Calculated properties

anti-NiAs-type NbN, -1% equibiaxial strain in (10-10) by DFT-PBEsol -> c 5.451 Å, D_calc 8.633 g/cc, average nearest-neighbor distance 2.178 Å, shortest N–neighbor distance in the first coordination shell 2.178 Å, distance from nitrogen to the furthest atom in its first coordination sphere 2.190 Å, out-of-plane strain normal to (10-10) 0.640 % [experiment: unstrained NbN (cubic, Fm-3m): density = 8.47 g/cm³ (298 K); unstrained NbN (δ', anti-NiAs type, P63/mmc): a = 2.967, c = 5.547 Å]
Fe2Ni [P-3m1], +0.75% biaxial strain in the (10-10) plane by DFT-PBEsol -> c 2.435 Å, D_calc 8.536 g/cc, average nearest-neighbor distance 2.410 Å, shortest Ni–neighbor distance in the first coordination shell 2.433 Å, distance from nickel to the furthest atom in its first coordination sphere 2.445 Å, out-of-plane strain normal to (10-10) -0.624 %
Ge2SiN4 [I-42d], -2.25% equibiaxial strain in (100) by DFT (r2SCAN) -> c 6.466 Å, D_calc 5.197 g/cc, average nearest-neighbor distance 1.759 Å, shortest Si–neighbor distance in the first coordination shell 1.725 Å, distance from silicon to the furthest atom in its first coordination sphere 1.732 Å, out-of-plane strain normal to (100) 2.482 %
ordered ScVGe0.5Si0.5 [P4mm], +2% uniaxial deformation along [100] by DFT-PBE -> c 7.212 Å, D_calc 4.797 g/cc, average nearest-neighbor distance 2.628 Å, shortest Ge–neighbor distance in the first coordination shell 2.607 Å, distance from germanium to the furthest atom in its first coordination sphere 2.915 Å, mean transverse strain ε_trans -1.137 %